We ran PET-OMat-S (machine-learned potential) on orthorhombic Al₂GaRuSc₃Ge₂ [Amm2, orthorhombic] and found that its bulk modulus K is 100 GPa. When tetragonal Pt₈Co [I4/mmm, tetragonal] is calculated with PET-OMat-S (machine-learned potential), the bulk modulus K is 226 GPa. We ran HISS on orthorhombic ordered Ga₀.₂₅Al₀.₇₅As₀.₂₅P₀.₅Sb₀.₂₅ [Amm2, orthorhombic] and found that its bulk modulus K is 80 GPa. We ran DFT (PBEsol) on monoclinic ordered In₀.₅Al₀.₅BN₂ [Pm, monoclinic] and found that its bulk modulus K is 237 GPa.